First-principles data

## the Σ83 (735)[11-2] symmetric tilt grain boundary in rock-salt ZrN
LAK + Landauer transport results
remark: the same calculation in r2SCAN missed its lab check on pure metals' clean boundaries
RA product: 1.32 fΩ m²
mean reflection coefficient for electrons: 60.2 %
G/A (Landauer): 0.4559 ×10¹⁵ S/m²